First-principles data

RPBE//r²SCAN+rVV10 gives the reaction O-SiH2(NHtBu)* + MeOH → O-SiH2(OMe)* + tBuNH2 (co-reactant's ligand exchange; following O-H* + SiH2(NHtBu)2 → O-SiH2(NHtBu)* + tBuNH2; the grafted Si is bonded to one O of the surface) on SiO₂(101) (α-cristobalite, 4.9 single silanols/nm²) (1.63 nm² cell) (remark: r2SCAN+rVV10 missed its lab check on barriers; a higher saddle may lie on the way; the saddle covers only part of the step) an intrinsic activation energy (adsorbed state to transition state) of 0.87 eV, a barrier height measured from the separated reactants of 0.56 eV and an overall energy barrier including desorption (largest rise from any state to a subsequent one) of 0.87 eV.